| Formula | Space group | Case | Functional | Remark | net spin moment [μB/atom] | experiment |
|---|---|---|---|---|---|---|
| magnesium manganese(III) oxide | R3m | - | PBEsol | not the ground state | 0.86 | MgMn2O4 (phase not stated): saturation moment per atom 0.029 μB (4.2 K, approximate) |
| PuRu | Pm-3m | +1.6% uniaxial strain along [110] | PBEsol+SOC | doubtful | 1.92 | - |
| VPt2Te6 | P-3m1 | - | PBEsol+SOC | - | 0.18 | - |
| GdAgS2 | R-3m | - | PBEsol+SOC | - | 1.74 | - |
| WCr2PtC | P4/mmm | +1% (001) biaxial strain | HSE06 | - | 0.05 | - |
| CmO2 | Fm-3m | (111) plane strained biaxially by -1.5%, remaining dimensions unchanged | PBEsol+U | - | 2.00 | - |
| Fe6O | P-31m | - | HSE06 | - | 2.63 | - |
| Fe5B2Pb | I4/mcm | - | MS-B86bl | - | 1.22 | - |
| Co2NiAl | Fm-3m | under uniaxial strain of +1.6% in the [111] direction | SCAN | - | 0.75 | - |
| Zr2Rh4FeNi | Cmmm | - | PBEsol | - | 0.53 | - |
| BaSr2FeO5 | Immm | spins ferromagnetic | HSE06 | doubtful: the k-mesh, or the interpolation on it, may be too coarse | 0.27 | - |
| ScTiMn4 | F-43m | spins up-up-down-down | BLYP | doubtful: the cell isn't fully relaxed | 0.00 | - |
| CeSeF | P6_3/mmc | constrained to the CeSF lattice | LDA | - | 0.31 | - |
| MgZnPbMnO6 | R3 | - | PBEsol+SOC | - | 0.30 | - |
| GdLaO3 | P6_3/mmc | - | PBEsol+SOC | - | 1.39 | - |
| VSn2PtSe8 | P3m1 | - | rVV10 | - | 0.10 | - |